{"formula": "Al5AsSb4", "sg": "I-4", "xc": "DFT-PBEsol", "V/N [Å³/atom]": 28}
{"formula": "Hf2MoAg", "sg": "P4/mmm", "xc": "PET-MAD-S 1.6 (machine-learned potential)", "V/N [Å³/atom]": 19}
{"formula": "monoclinic Ti2TaMoNb2C6", "sg": "No. 5", "case": "-1.5% equibiaxial strain in (001)", "xc": "r²SCAN+rVV10+SOC", "V/N [Å³/atom]": 10}
{"formula": "hexagonal HfZrSnC", "sg": "No. 187", "xc": "optB88-vdW", "V/N [Å³/atom]": 18}